Computed values

Ag3Al4 (R3)
functional: r²SCAN+SOC
D(E) averaged from about 0.4 eV below to about 0.4 eV above EF: 0.314 states/eV per atom

Rh4NiIn5 (P4/mmm)
functional: MACE-MPA-0 (machine-learned potential)
remark: without LO-TO splitting
ω_max(Γ): 175 cm^-1

Li4SnPbS4Se2 (Cm)
functional: HSE06
E_f: -0.9 eV per atom

LaFe2Ga9 (P6/mmm), neutral Fe vacancy, supercell size: 24 atoms
functional: TASK
D(E) averaged from about 0.4 eV below to about 0.4 eV above EF: 0.340 states/eV per atom